Computed values

A Ta-on-Ti substitution in Ti<sub>2</sub>SiAs<sub>3</sub> [P-4m2] (1 out of 8) was studied in HSE12s, where its density of states within about 0.4 eV of the Fermi level equals 0.268 states/eV per atom.
Mg<sub>8</sub>B<sub>31</sub>Ge [P1] was studied in hybrid DFT (HSE06), where its theoretical widest gap near the Fermi level equals 0.452 eV and its theoretical gap between filled and empty levels equals 0.000 eV.